{"compound": "CaCrF₅", "space_group": "C2/m", "method": "TASK", "maximum local spin moment [μ_B]": 3.003}
{"compound": "Sc₃Sb₂Te", "space_group": "C2/m", "method": "PBEsol", "remark": "doubtful: it relaxed to a cell whose proportions differ from the given one's by over 8%", "θ_D from elastic constants [K]": 304.8}